{"formula": "copper magnesium chloride (Cu2MgCl4)", "sg": "No. 121", "xc": "MACE-MPA-0 (machine-learned potential)", "formation energy [eV/atom]": -1.09}
{"formula": "platinum titanium germanide (Pt5TiGe3)", "sg": "No. 38", "xc": "DFT (PBEsol)", "formation energy [eV/atom]": -0.49}
{"formula": "intermetallic CaAg2Sn2", "sg": "No. 139", "xc": "DFT-LDA", "remark": "doubtful: it includes the strain energy of another functional's geometry", "formation energy [eV/atom]": -0.33}
{"formula": "intermetallic Mn5Pt", "sg": "No. 47", "xc": "DFT (PBEsol)", "formation energy [eV/atom]": -0.02}
{"formula": "Br3OV", "sg": "No. 39", "xc": "rev-vdW-DF2", "formation energy [eV/atom]": -1.39}
{"formula": "AgF4Sb", "sg": "No. 31", "xc": "PET-MAD-S 1.6 (machine-learned potential)", "remark": "doubtful: it relaxed to a cell whose proportions differ from the given one's by over 8%", "formation energy [eV/atom]": -2.00}
{"formula": "As2STe2", "sg": "No. 10", "xc": "HSE06+D3(BJ)", "remark": "doubtful: it includes the strain energy of another functional's geometry", "formation energy [eV/atom]": 0.03}
{"formula": "cobalt palladium nickel silicide (CoPdNiSi6)", "sg": "No. 156", "xc": "r2SCAN meta-GGA", "formation energy [eV/atom]": -0.32}
{"formula": "intermetallic Ta4RhFe3", "sg": "No. 123", "xc": "HSE06 hybrid DFT", "formation energy [eV/atom]": -0.08}
{"formula": "Ge2SeTe3Zn2", "sg": "No. 156", "xc": "MS-B86bl", "remark": "doubtful: it includes the strain energy of another functional's geometry", "formation energy [eV/atom]": -0.10}
{"formula": "intermetallic Pd2AgSn6", "sg": "No. 12", "xc": "r2SCAN meta-GGA", "formation energy [eV/atom]": -0.12}
{"formula": "Li2MgC2O6", "sg": "R-3", "xc": "DFT-LDA", "remark": "doubtful: it includes the strain energy of another functional's geometry", "formation energy [eV/atom]": -2.22}
{"formula": "cesium manganese vanadium chloride (CsMnVCl6)", "sg": "No. 149", "xc": "DFT (PBEsol)", "formation energy [eV/atom]": -1.41}
{"formula": "Al6As2N3P", "sg": "No. 156", "xc": "HSE06 hybrid DFT", "remark": "doubtful: it includes the strain energy of another functional's geometry", "formation energy [eV/atom]": -0.68}
{"formula": "tantalum niobium nitride (Ta3NbN5)", "sg": "No. 8", "xc": "DFT (PBEsol)", "formation energy [eV/atom]": -1.29}
{"formula": "Cd4PbTe5", "sg": "R-3m", "xc": "r2SCAN meta-GGA", "formation energy [eV/atom]": -0.42}
{"formula": "intermetallic Ti2Co7", "sg": "No. 69", "xc": "optB86b-vdW", "remark": "doubtful: it includes the strain energy of another functional's geometry", "formation energy [eV/atom]": -0.20}
{"formula": "cesium scandium iodide (Cs2ScI5)", "sg": "No. 123", "xc": "PET-OMAD-S (machine-learned potential)", "formation energy [eV/atom]": -1.56}
{"formula": "intermetallic Ta2AgCo3Ni2", "sg": "No. 65", "xc": "AM05", "remark": "doubtful: it includes the strain energy of another functional's geometry", "formation energy [eV/atom]": -0.14}
{"formula": "manganese vanadium sulfide (Mn2VS4)", "sg": "No. 12", "xc": "TM", "remark": "doubtful: it includes the strain energy of another functional's geometry", "formation energy [eV/atom]": -0.81}
{"formula": "C2PbSi", "sg": "No. 160", "xc": "MACE-MPA-0 (machine-learned potential)", "remark": "doubtful: it includes the strain energy of another functional's geometry", "formation energy [eV/atom]": 0.84}
{"formula": "intermetallic Ag7Cu", "sg": "No. 139", "xc": "RPA@r2SCAN", "remark": "doubtful: it includes the strain energy of another functional's geometry", "formation energy [eV/atom]": 0.04}
{"formula": "intermetallic Ti2VSn", "sg": "No. 63", "xc": "MACE-MPA-0 (machine-learned potential)", "formation energy [eV/atom]": -0.22}
{"formula": "titanium indium bromide (TiInBr6)", "sg": "No. 148", "xc": "WC", "remark": "doubtful: it includes the strain energy of another functional's geometry", "formation energy [eV/atom]": -1.11}
{"formula": "GeMnSe4", "sg": "No. 12", "xc": "r2SCAN meta-GGA", "remark": "doubtful: it includes the strain energy of another functional's geometry", "formation energy [eV/atom]": -0.42}
{"formula": "Bi2S2Se", "sg": "No. 166", "xc": "RPA@r2SCAN", "formation energy [eV/atom]": -0.43}
{"formula": "lead magnesium lanthanum oxide (PbMgLa2O5)", "sg": "No. 71", "xc": "DFT (PBEsol)", "formation energy [eV/atom]": -2.69}
{"formula": "intermetallic W2Mn3Co", "sg": "No. 166", "xc": "SevenNet-0 (machine-learned potential)", "formation energy [eV/atom]": -0.17}
{"formula": "AlAs2Cu2Hf2Si", "sg": "No. 115", "xc": "r2SCAN meta-GGA", "formation energy [eV/atom]": -0.54}
{"formula": "Pb4SeSn2Te5", "sg": "No. 156", "xc": "HSE06 hybrid DFT", "remark": "doubtful: it includes the strain energy of another functional's geometry", "formation energy [eV/atom]": -0.41}
{"formula": "Sc2YSe", "sg": "R3m", "xc": "r2SCAN meta-GGA", "formation energy [eV/atom]": -0.86}
{"formula": "Cd3HgS3Se", "sg": "No. 1", "xc": "HSE06 hybrid DFT", "formation energy [eV/atom]": -0.62}